Simulation summary

| Crystal | Symmetry | System | Theory | Remark | Result |
|---|---|---|---|---|---|
| intermetallic TiMo5PtAl | Pmm2 | neutral vacancy on the Ti sublattice (V_Ti), calculated in a cell of 32 atoms | hybrid DFT (HSE06) | doubtful: the average over energy may be far from the value at the Fermi level itself, and can even change the other way | DOS within ~0.4 eV of EF 0.660 states/eV per atom |
| scandium palladium antimonide (ScPd6Sb) | P4/mmm | neutral vacancy on the Sc sublattice (V_Sc), calculated in a cell of 32 atoms | DFT-PBEsol | - | DOS within ~0.4 eV of EF 0.569 states/eV per atom |
| AlVO4 | C2/m | Sn substituting for V, 1 in 6 | DFT (r2SCAN) | doubtful | substitutional energy 5.5 eV |
| intermetallic TiNb4Mo5 (110) surface | P4/mmm | 6.8-Å-thick slab | r2SCAN+rVV10+SOC | doubtful | DOS within ~0.2 eV of EF 0.988 states/eV per atom |
| In3AlP2As2 | Cmm2 | - | DFT (r2SCAN) | - | heat of formation -0.4 eV/atom |
| ScBiGa4Al2N8 | Pm | - | hybrid DFT (HSE06) | - | calculated energy gap 1.2 eV |
| tantalum niobium titanium carbide (Ta3Nb2TiC6) | P-1 | substitutional Si on the C site (Si_C) (next to 2 Nb, 3 Ta and 1 Ti), substituted fraction x = 1/12 | AM05 | - | DOS within ~0.4 eV of EF 0.338 states/eV per atom |
| Si3Ge2Sn | Pm | neutral Sn antisite on the Si site (Sn_Si) (site 3 of 6), calculated in a cell of 24 atoms | DFT (r2SCAN) | - | average outward displacement of the defect's nearest neighbors 0.141 Å; maximum atomic displacement in the host lattice 0.156 Å |
| Ca2BiSbO6 | R3 | substitutional Pb on the Bi site (Pb_Bi), substituted fraction x = 1/4 | TASK | - | net spin magnetic moment per cell 1 μB; maximum site-projected spin moment 0.235 μB |
| intermetallic BaIrPtGa2 (100) surface | P4/nmm | 6.6-Å-thick slab | r2SCAN-L | doubtful | DOS within ~0.2 eV of EF 0.458 states/eV per atom |
| Pd2Bi | Cmc21 | (010) surface, 18.2 Å film | hybrid DFT (HSE06) | doubtful: it includes the strain energy of another functional's geometry | surface energy 0.9 J m-2 |
| rubidium lithium telluride (RbLiTe) | P4/nmm | - | DFT-PBEsol | - | compression modulus 20 GPa |